Q: What does r2SCAN give for interstitial Sb in β-Ga2O3 [C2/m] (in the lowest form on its migration path) (remark: a rival form or path lies close; not checked against measurements)?
A: The lowest principal value of the defect elastic dipole, q = +3, Fermi energy at the valence-band maximum (expansion positive) is 15.9 eV, the intermediate principal value of the force dipole tensor (elastic dipole, positive for dilation of the crystal) in the +3 charge state, EF at the valence band top is 20.3 eV and the maximum principal elastic dipole, charge +3, EF − E_VBM = 0 (positive for expansion) is 37.6 eV.

Q: What does r2SCAN give for the (Al_{La} + V_{O}) complex in hexagonal lanthanum(III) oxide (energetically preferred configuration in each charge state) (remark: the supercell may bias an open shell's anisotropy; not checked against measurements)?
A: The lowest principal value of the defect elastic dipole, q = +1, Fermi energy at the valence-band maximum (expansion positive) is -11.7 eV, the intermediate principal value of the force dipole tensor (elastic dipole, positive for dilation of the crystal) in the +1 charge state, EF at the valence band top is -8.0 eV and the maximum principal elastic dipole, charge +1, EF − E_VBM = 0 (positive for expansion) is 2.5 eV.

Task: estimate the r2SCAN result for V_{Ge} in rutile germanium oxide (energetically preferred configuration in each charge state) (remark: the same atoms are lower as another defect; a doubtful state; the supercell may bias an open shell's anisotropy; not checked against measurements).
Answer: lowest principal value of the force dipole tensor at defect charge q = 0 (positive when it dilates the crystal) 5.4 eV, second-largest principal component of the elastic dipole tensor for charge state 0 (positive if the defect expands the lattice) 6.6 eV and maximum eigenvalue of the elastic dipole tensor Pij for q = 0 (positive = expansive) 22.8 eV

Q: What does r2SCAN give for F on O's site next to interstitial H in α-quartz SiO2 [P3221] (in its lowest form at each charge) (remark: not checked against measurements)?
A: The lowest principal value of the force dipole tensor at defect charge q = 0 (positive when it dilates the crystal) is 3.1 eV, the second-largest principal component of the elastic dipole tensor for charge state 0 (positive if the defect expands the lattice) is 6.2 eV and the maximum eigenvalue of the elastic dipole tensor Pij for q = 0 (positive = expansive) is 9.1 eV.

Task: estimate the PBEsol result for Cᵢ in rocksalt titanium(III) nitride [Fm3̄m, No. 225] (lowest-energy structure on the migration pathway) (remark: not checked against measurements).
Answer: minimum principal component of the elastic dipole tensor (positive = expansive) 13.1 eV, middle principal value of the elastic dipole tensor Pij (positive = expands the crystal) 23.9 eV and largest principal value of the elastic dipole tensor (positive for lattice expansion) 23.9 eV

Task: estimate the RPBE result for Zr on Ru's site in hcp Ru [P63/mmc] (remark: the same calculation in PBEsol missed its lab check).
Answer: minimum principal component of the elastic dipole tensor (positive = expansive) 11.9 eV, middle principal value of the elastic dipole tensor Pij (positive = expands the crystal) 11.9 eV and largest principal value of the elastic dipole tensor (positive for lattice expansion) 15.7 eV

Q: What does r2SCAN give for V_{Al} in w-aluminium nitride (energetically preferred configuration in each charge state) (remark: not checked against measurements)?
A: The lowest principal value of the defect elastic dipole, q = -2, Fermi energy at the valence-band maximum (expansion positive) is -6.1 eV, the intermediate principal value of the force dipole tensor (elastic dipole, positive for dilation of the crystal) in the -2 charge state, EF at the valence band top is 12.9 eV and the maximum principal elastic dipole, charge -2, EF − E_VBM = 0 (positive for expansion) is 16.1 eV.

Q: What does HSE06 give for Tc_{In} in bixbyite indium sesquioxide (energetically preferred configuration in each charge state) (remark: the supercell may bias an open shell's anisotropy; not checked against measurements)?
A: The lowest principal value of the defect elastic dipole, q = +3, Fermi energy at the valence-band maximum (expansion positive) is 0.2 eV, the intermediate principal value of the force dipole tensor (elastic dipole, positive for dilation of the crystal) in the +3 charge state, EF at the valence band top is 1.3 eV and the maximum principal elastic dipole, charge +3, EF − E_VBM = 0 (positive for expansion) is 2.5 eV.